DFT results

The band of the O-H stretch of hydrogen-bonded OH bonded to Si (the higher in wavenumber of 2 such; one mode per cell) at the reacting site before the step Sn-O-H* + HfCl4 → Sn-O-HfCl3* + HCl (earlier: SnCl4 binds at O-H and loses Cl as HCl, then H2O replaces the grafted group's Cl with OH, releasing HCl (three times)) on α-cristobalite SiO2(101) with 4.9 single silanols per nm² (1.6 nm² cell) was studied in r2SCAN+rVV10 (remark: such values missed their lab check in r2SCAN+rVV10), where its wave number (harmonic) equals 3420 cm-1 and its ν̃_harm with H replaced by ²H equals 2497 cm-1.